Computed values

(01-12) surface of α-AlF3 at its hexacoordinate site, reaction Al(CH3)* + 2 F* → Al vacancy + AlF2(CH3)(g) at a top Al atom (originally bonded to 6 F), periodic surface cell, 1.92 nm² in area | RPBE//r²SCAN+rVV10 (remark: not checked against measurements) | ΔE_des of the etch product 2.89 eV
Ti-site co-substituted α-PbO2-type TiO2 (1 Nd + 1 Ta, 16-f.u. cell), stress-free P1 structure, lowest-energy arrangement identified | r²SCAN+rVV10 (remark: not checked against measurements; the α-PbO2-type cell is partly reconstructed; the α-PbO2-type cell's phonons weren't tested) | smallest unit-cell parameter 4.613 Å | second-longest lattice constant 4.949 Å | length of the longest cell axis 5.508 Å | Vf.u. 31.42 Å3 | maximum displacement from an ideal lattice site 0.73 Å
amorphous SiO2 surface with 1.4 free OH/nm², etch step (*O)SiF3 + H2O(g) → *OH + SiF3(OH)(g) (H2O breaking the last Si-O back bond; once the site has reacted with 2 HF), reaction site: Si, initial bonds to F: 1.56, 1.57 and 1.58 Å, to O: 1.59 Å, bond broken: 1.59 Å, cell area: 1.45 nm² | HSE06-D3(BJ)//r²SCAN+rVV10 (remark: r2SCAN+rVV10 missed its lab check on barriers; a higher saddle may lie on the way; one patch of a glass that a learned potential made; one site of one small amorphous model; the surface is metastable, as it has a lower form) | intrinsic activation barrier (referenced to the adsorbed reactants) 1.09 eV | ΔETS vs. isolated reactants 0.55 eV | ΔE‡_rev (adsorbed products → TS) 0.92 eV
clean W(110), C atom (bonded to H, 2 C and Mg; one of 2 alike) of intact adsorbed MgCp2, areal coverage of 0.88 per square nanometer | r²SCAN on r²SCAN+rVV10 geometries (remark: partly dissociated, with a bond stretched by over 18%) | ground-state Bader charge of C -0.24 e | C Bader charge (core-hole state, incl. hole charge) -1.35 e | adsorbate Bader electron gain in the core-hole state (overstates charge transfer) 0.77
Al3Hf (space group I4/mmm, no. 139), freestanding [110]-oriented nanowire, 0.97 nm in diameter,, D0_22, 24-atom repeat unit (Al18Hf6), T = 300 K, axial transport | RPBE on rescaled r²SCAN geometries (remark: not checked against measurements) | ballistic Landauer conductance at μ − EF = -0.2 eV 2.74 G₀ | ballistic Landauer conductance at μ − EF = -0.1 eV 4.13 G₀ | ballistic Landauer conductance at μ − EF = +0.1 eV 4.90 G₀ | ballistic Landauer conductance at μ − EF = +0.2 eV 3.93 G₀
Mo-for-Co substitution at the Σ5 (310)[001] STGB of fluorite CoSi2, replacing Co at the most open boundary site, coverage of one solute atom per 0.89 nm² | r²SCAN (remark: not checked against measurements; it has split into two defects; the solute relaxes over 1 Å off that site) | segregation energy from its most stable form, off the lattice sites beside an empty Co site, in bulk CoSi2 (negative if bound) -2.52 eV
3C-SiC, Y-for-Si substitution, +1 charge state with 2 unpaired e⁻ | HSE (remark: from a small supercell, whose images affect the defect strongly) | on-site spring constant k_min of yttrium in the most compliant direction 15.5 eV/Å² | on-site IFC of Y (intermediate axis) 17.2 eV/Å² | on-site spring constant k_max of yttrium in the direction of greatest stiffness 18.7 eV/Å²
an O vacancy with added 2 F near the interface of SiO2 on the polar faces of 4H-SiC, 2.6 Å into the amorphous SiO2 from interface 1, the Si face, (0001), of 4H-SiC against SiO2 | HSE (remark: one site in one model) | total spin magnetization in charge state 0 0.00 μ_B
reaction Al(C2H5)3I* + Cu* → Al(C2H5)2I* + Cu(C2H5)* on Al/Cu-terminated θ-CuAl2(101) | optB88-vdW//rev-vdW-DF2 (remark: this method puts whole depositions too far uphill; a bond is so stretched that an adsorbate may be little more than its pieces) | surface reaction energy ΔE, each adsorbate in its own cell -0.45 eV
A-type La2O3, complex formed by an Al-for-La substitution and an Al-for-La substitution, charge +1, spin 1/2, about C1 symmetry, nucleus: La with 7 O at 2.35 to 2.81 Å, 2.81 Å from the atom with the most spin, mean of 2 alike | r²SCAN on HSE06 geometries (remark: the isotropic part lacks core polarization) | ¹³⁹La isotropic hyperfine coupling constant -12.2 MHz | ¹³⁹La dipolar hyperfine term A_dip (A∥ = A_iso + 2A_dip) -1.19 MHz
body-centered cubic Nb, Y on a lattice site | GGA-PBEsol (remark: this method missed its lab check) | relaxation volume 8.4 Å3
hydroxylated (010) surface of β-Ga2O3 with OH densities of 5.8 nm⁻² (terminal) and 5.8 nm⁻² (bridging), C atom (in C3H9Si; bonded to 3 H and Si; one of 3 alike) of reacted SiMe3Cl (split into C3H9Si (on O) and Cl (on Ga)), areal coverage of 0.73 per square nanometer | r²SCAN+rVV10 (remark: other products may be lower) | bond length d(C-H) 1.09 Å | bond length d(C-Si) 1.85 Å | z − z(top heavy atom of the adsorbate-free surface) 2.1 Å
polar Pca2₁ Hf0.5Zr0.5O2 with cation-site fractions of 9.38% Y and 9.38% V, fully relaxed, one Hf13Zr13Y3V3O64 special quasirandom structure (SQS), single-domain, x_1 along the long axis and x_3 along P, with P referenced to fluorite | r²SCAN (remark: not checked against measurements; the polar phase is strongly distorted; uncertain, as one strain is very soft; functionals disagree widely) | piezoelectric modulus d33 -3.8 pm/V
Ti5Si3 (space group P6_3/mcm, no. 193), Y diffusion by exchange with a vacancy, substituting for Ti, as a complex with a vacant Ti site | r²SCAN (remark: not checked against measurements) | binding energy of the solute–vacancy pair (positive values mean binding) 0.06 eV
Cl at the interface of a Σ7 (0001) twist bicrystal of hcp Ru, solute coverage 0.75 atoms/nm² | GGA-PBEsol (remark: the same calculation in r2SCAN missed its lab check) | energy change on moving the solute from its most stable bulk Ru site to the most stable segregation site (negative if bound) -1.25 eV
ZnInGaO4 (space group R3m, no. 160), W-for-In substitution, ordered supercell, q = +2, 1 unpaired e⁻, free carriers excluded as phonon scatterers, 1×10²⁰ defects/cm³, averaged over all directions | PBEsol (partly with r²SCAN force constants) + T-matrix and Boltzmann transport (remark: the same calculation in r2SCAN missed its lab check on dopants that give free carriers; the defect's scattering is probably a little low; leaves out scattering by the defect's spin or reorientation; the change in the bonds probably reaches beyond the atoms calculated; the real, disordered material conducts heat much less well; sensitive to a small gap between the defect's levels) | κL at 200 K 25.9 W/(m K) | κL at 400 K 12.5 W/(m K) | κL at 600 K 8.43 W/(m K)
an N vacancy near the interface of HfO2 on GaN(0001), 1.5 Å into the GaN from interface 1, the Ga face, (0001), of GaN against HfO2, at a site bonded to 4 Ga, Fermi level at the VBM of GaN, against N2 molecules | HISS (remark: one site in one model; not checked against measurements) | formation energy (q = 0) 4.41 eV | formation energy (q = -1) 7.57 eV
the fourth intermediate in the aqueous cleavage of the Si-Ge bond of SiF3-Ge(GeH3)3 (a cluster model of SiGe) by F⁻, 3 further explicit waters, etchant at 1 mol/L, associative path; at this point: with the bond broken and a new group on the center | B3LYP-D4/C-PCM | length of the Si–Ge bond to the leaving group 5.023 Å | interatomic distance between Si and O in the new bond 1.675 Å | ∠(new ligand–central atom–leaving group) 50 deg
CH3CH2I on EtCp-precovered Mo(110) (2.3 EtCp/nm²), slab area 1.75 × 10⁻¹⁴ cm² per cell | r²SCAN+rVV10//rev-vdW-DF2 (remark: the same calculation in rev-vdW-DF2 missed its lab check on clean surfaces; the clean surface's cell may differ in width) | shift in adsorption energy vs. the clean surface (positive if weaker) 0.65 eV
Ni2Al3 (space group P-3m1), Sc migration by the vacancy mechanism, on Al's site, paired with a vacancy of Al | r²SCAN (remark: this method missed its lab check; an upper bound) | extrinsic diffusion activation energy (fixed vacancy concentration) 0.68 eV
Ga_Si near the SiO2/Al0.25Ga0.75N heterointerface on the polar faces, 2.3 Å into the amorphous SiO2 from interface 1, the metal face, (0001), of Al0.25Ga0.75N against SiO2, at a site bonded to 4 O, Fermi level at the VBM of Al0.25Ga0.75N, against α-Ga and Si | HISS (remark: one site in one model; includes a wider rearrangement of the stack; a hybrid's energy for a metal is a doubtful reference; not checked against measurements) | formation energy (q = 0) 5.69 eV
aminated monoclinic HfO2(001), with 3.8 bridging NH2 and 3.8 bridging OH per nm², C atom (in CHO2; bonded to H and 2 O) of reacted HCOOH (split into CHO2 (on Hf) and H (on N)), coverage 0.95 per nm² | r²SCAN on r²SCAN+rVV10 geometries (remark: the surface is metastable, as it has a lower form; other products may be lower; less sure, as electrons probably drifted into a level that the hole pulls down) | C Bader charge (core-hole state, incl. hole charge) 0.51 e | adsorbate Bader electron gain in the core-hole state (overstates charge transfer) 0.37
unpassivated GaP(110) surface, etch step (*Br)(*P)GaBr2 → the surface without it + GaBr3(g) (GaBr3 leaving; once the site has reacted with 3 Br2), periodic surface cell, 1.25 nm² in area | RPBE//r²SCAN+rVV10 (remark: not checked against measurements; no saddle was found) | Ea -0.34 eV | overall energy barrier, desorption included (largest energy rise from any state to any later state) 0.00 eV
the reaction Si2Cl6* → SiCl2SiCl3* + Cl* on Si-terminated NbSi2(10-12) precovered with 5.2 I per nm², 1.53 nm² cell | harmonic transition-state theory on RPBE//rev-vdW-DF2 (remark: DFT didn't follow the whole path; may be too fast, as any rise to the separated fragments isn't counted; the reactant is unbound in this method, so this means little) | log10(kf/s⁻¹) at 200 °C -10.3 | log10(kf/s⁻¹) at 300 °C -6.4 | log10(kf/s⁻¹) at 400 °C -3.7